Calculations on loss of one Cl atom from adsorbed SiCl2 to the surface, forming SiCl* and Cl*, on Si-terminated NiSi2(111) with harmonic transition-state theory on optB88-vdW//rev-vdW-DF2 (remark: the same calculation in rev-vdW-DF2 missed its lab check on barriers) yield a log10 of the rate constant of the forward reaction in s⁻¹ at 200 °C of 10.3, a log10 of the rate constant of the forward reaction in s⁻¹ at 300 °C of 10.7, a log10 of the rate constant of the forward reaction in s⁻¹ at 400 °C of 11.0, a log10 of the reverse rate constant in s⁻¹ at 300 °C, per site at unit coverages of 8.6 and a log10 of the fraction of gas-phase collisions with the surface that lead to reaction at 300 °C of 0.0.
Calculations on the reaction Ru(tmm)* → Ru* + tmm* on Al-terminated RuAl(100) (tmm: trimethylenemethane) with harmonic transition-state theory on rev-vdW-DF2 (remark: this method missed its lab check on barriers) yield a log10 of the rate constant of the forward reaction in s⁻¹ at 200 °C of -5.1, a log10 of the rate constant of the forward reaction in s⁻¹ at 300 °C of -2.2, a log10 of the rate constant of the forward reaction in s⁻¹ at 400 °C of -0.1 and a log10 of the reverse rate constant in s⁻¹ at 300 °C, per site at unit coverages of -0.7.
Calculations on the reaction CH3C(O)CHCHCHC* + O* → CH2C(O)CHCHCHC* + OH* on Rh(211) with harmonic transition-state theory on rev-vdW-DF2 (remark: this method missed its lab check on barriers; the barrier may be too low, as DFT didn't follow the whole path) yield a 200 °C forward rate constant per site at unit coverages, log10(k/s⁻¹) of 0.1, a 300 °C forward rate constant per site at unit coverages, log10(k/s⁻¹) of 2.2, a 400 °C forward rate constant per site at unit coverages, log10(k/s⁻¹) of 3.7 and a log10 of the reverse rate constant in s⁻¹ at 300 °C, per site at unit coverages of 1.7.
Calculations on the reaction Co(CH3C(O)CHC(CH2)O)(acac)2* → Co(acac)2* + CH3C(O)CHC(CH2)O* on Co/Si-terminated CoSi(100) (acac: acetylacetonate) with harmonic transition-state theory on RPBE//rev-vdW-DF2 (remark: the barrier may be too low, as DFT didn't follow the whole path; the barrier may be far too high, as the path may not begin at the reactant's lowest pose) yield a log10 of the rate constant of the forward reaction in s⁻¹ at 200 °C of 11.5, a log10 of the rate constant of the forward reaction in s⁻¹ at 300 °C of 12.0, a log10 of the rate constant of the forward reaction in s⁻¹ at 400 °C of 12.4 and a log10 of the reverse rate constant in s⁻¹ at 300 °C, per site at unit coverages of 3.1.
With harmonic transition-state theory on r2SCAN+rVV10//rev-vdW-DF2, we obtain for HCHO* → CH2* + O* on Ir(211) (remark: the same calculation in rev-vdW-DF2 missed its lab check on barriers) a log10 of the rate constant of the forward reaction in s⁻¹ at 200 °C of 2.7, a log10 of the rate constant of the forward reaction in s⁻¹ at 300 °C of 4.6, a log10 of the rate constant of the forward reaction in s⁻¹ at 400 °C of 5.9, a log10 of the reverse rate constant in s⁻¹ at 300 °C, per site at unit coverages of -2.5 and a log10 of the fraction of gas-phase collisions with the surface that lead to reaction at 300 °C of 0.0.
Calculations on HCN* → CN* + H* on Ru(10-15) with harmonic transition-state theory on RPBE//rev-vdW-DF2 yield a log10 of the rate constant of the forward reaction in s⁻¹ at 200 °C of 11.4, a log10 of the rate constant of the forward reaction in s⁻¹ at 300 °C of 11.8, a log10 of the rate constant of the forward reaction in s⁻¹ at 400 °C of 12.0, a log10 of the reverse rate constant in s⁻¹ at 300 °C, per site at unit coverages of 6.4 and a log10 of the fraction of gas-phase collisions with the surface that lead to reaction at 300 °C of 0.0.
With harmonic transition-state theory on RPBE//rev-vdW-DF2, we obtain for BHN(CH3)2* → N(CH3)2* + BH* on Mo(110) a log10 of the rate constant of the forward reaction in s⁻¹ at 200 °C of -0.9, a log10 of the rate constant of the forward reaction in s⁻¹ at 300 °C of 1.6, a log10 of the rate constant of the forward reaction in s⁻¹ at 400 °C of 3.3 and a log10 of the reverse rate constant in s⁻¹ at 300 °C, per site at unit coverages of 5.9.
Calculations on dissociation of adsorbed CFCCHC(CF2)O into CF2CCHCCF* and O* on Al-terminated θ-CuAl2(001) with harmonic transition-state theory on RPBE//rev-vdW-DF2 yield a log10 of the rate constant of the forward reaction in s⁻¹ at 200 °C of 2.6, a log10 of the rate constant of the forward reaction in s⁻¹ at 300 °C of 4.6, a log10 of the rate constant of the forward reaction in s⁻¹ at 400 °C of 6.0 and a log10 of the reverse rate constant in s⁻¹ at 300 °C, per site at unit coverages of -6.4.
Calculations on CH3CH(CH3)O* dissociation into CH3C(CH3)O* and H* on the Si-terminated C49-TiSi2(021) surface (a < c < b) with harmonic transition-state theory on RPBE//rev-vdW-DF2 yield a log10 of the rate constant of the forward reaction in s⁻¹ at 200 °C of -1.9, a log10 of the rate constant of the forward reaction in s⁻¹ at 300 °C of 0.7 and a log10 of the rate constant of the forward reaction in s⁻¹ at 400 °C of 2.6.
With harmonic transition-state theory on r2SCAN+rVV10//rev-vdW-DF2, we obtain for loss of one H atom from adsorbed CH3NH to the surface, forming CH3N* and H*, on Si-terminated Mo5Si3(110) (remark: the same calculation in rev-vdW-DF2 missed its lab check on barriers) a log10 of the rate constant of the forward reaction in s⁻¹ at 200 °C of 1.0, a log10 of the rate constant of the forward reaction in s⁻¹ at 300 °C of 3.2, a log10 of the rate constant of the forward reaction in s⁻¹ at 400 °C of 4.7 and a log10 of the reverse rate constant in s⁻¹ at 300 °C, per site at unit coverages of -1.2.
With harmonic transition-state theory on r2SCAN+rVV10//rev-vdW-DF2, we obtain for the reaction Al(N(CH3)2)3* + ScCp2Cl* → Al(N(CH3)2)3Cl* + ScCp2* on Al/Sc-terminated Al3Sc(111) (remark: the same calculation in rev-vdW-DF2 missed its lab check on barriers) a 200 °C forward rate constant per site at unit coverages, log10(k/s⁻¹) of -2.9, a 300 °C forward rate constant per site at unit coverages, log10(k/s⁻¹) of -0.5, a 400 °C forward rate constant per site at unit coverages, log10(k/s⁻¹) of 1.2 and a log10 of the reverse rate constant in s⁻¹ at 300 °C, per site at unit coverages of 2.5.
Calculations on the reaction Mo((CH3)3CN)2(HN(CH3)2)(NH)* → Mo((CH3)3CN)2(NH)* + HN(CH3)2* on Mo/N-terminated β-Mo2N(001) with harmonic transition-state theory on RPBE//rev-vdW-DF2 yield a log10 of the rate constant of the forward reaction in s⁻¹ at 200 °C of 10.8, a log10 of the rate constant of the forward reaction in s⁻¹ at 300 °C of 11.2, a log10 of the rate constant of the forward reaction in s⁻¹ at 400 °C of 11.5 and a log10 of the reverse rate constant in s⁻¹ at 300 °C, per site at unit coverages of 1.7.